Computed values

ωB97X-D3(BJ) run on gaseous BMe2(SiMe3)⁺, doublet, cation of: dimethyl(trimethylsilyl)borane finished: B-C distance (center to ligand) = 1.532 Å, B-Si distance = 2.346 Å, C-B-C angle = 141 degrees, smallest C-B-Si angle = 109 degrees, largest C-B-Si angle = 110 degrees
ωB97X-D3(BJ) run on gaseous BMe2(NC4H8), name: dimethyl(pyrrolidino)borane finished: B-C distance (center to ligand) = 1.589 Å, B-N distance = 1.402 Å, C-B-C angle = 120 degrees, C-B-N angle = 120 degrees